Task: estimate the GGA-PBE result for a sheet of α-GeSe in Pnma (1 layer) (remark: doubtful).
Answer: mean electron effective mass 0.20 m_e

Task: estimate the GGA-PBE result for rhombohedral ordered Lu<sub>3</sub>Al<sub>0.5</sub>Ga<sub>0.5</sub>O<sub>6</sub> in R-3.
Answer: mean electron effective mass 0.46 m_e

Task: estimate the GGA-PBE result for tetragonal ordered GaP<sub>0.4</sub>As<sub>0.4</sub>Sb<sub>0.2</sub> in I-4m2.
Answer: mean electron effective mass 0.05 m_e

Task: estimate the rev-vdW-DF2 result for monoclinic H<sub>4</sub>SnN<sub>2</sub>F<sub>2</sub> in C2/m.
Answer: mean electron effective mass 0.41 m_e

Q: What does r²SCAN give for WMoS2Te2 in Cm (remark: doubtful)?
A: The mean electron effective mass is 0.56 m_e.

Task: estimate the DFT-LDA result for Cd2AsP3 in C2.
Answer: mean electron effective mass 0.27 m_e

Q: What does MS2 give for trigonal Ca<sub>2</sub>AsCl in P3m1?
A: The mean electron effective mass is 0.36 m_e.

Q: What does GGA-PBEsol give for triclinic Ag<sub>2</sub>MgC<sub>2</sub>O<sub>6</sub> in P-1?
A: The mean electron effective mass is 0.59 m_e.